{"compound": "a layer of atomic F on the Cu(111) surface", "system": "5.9 F atoms/nm²", "method": "r²SCAN+rVV10 on rescaled rev-vdW-DF2 geometries", "remark": "the same calculation in rev-vdW-DF2 missed its lab check on pure metals", "average adsorption energy per F atom relative to HF(g) − ½ H2(g), negative if exothermic [eV]": -0.47}
{"compound": "layer of atomic F on the Ni-terminated δ-Ni2Si(100) surface", "system": "b < a < c setting, 9.6 F/nm²", "method": "rev-vdW-DF2", "remark": "this method missed its lab check on pure metals; the clean slab may be magnetic; the layer reconstructs the surface, and other reconstructions may be lower; metastable, as a structure with another adatom moved lies lower", "average adsorption energy per F atom relative to HF(g) − ½ H2(g), negative if exothermic [eV]": -0.65}
{"compound": "layer of F atoms adsorbed on the (100) surface of RuAl terminated by Al", "system": "F at a coverage of 5.6 × 10¹⁸ atoms m⁻²", "method": "RPBE on rescaled rev-vdW-DF2 geometries", "remark": "the same calculation in rev-vdW-DF2 missed its lab check on pure metals; has an imaginary mode, so a lower structure may lie near", "average adsorption energy per F atom relative to HF(g) − ½ H2(g), negative if exothermic [eV]": -1.69}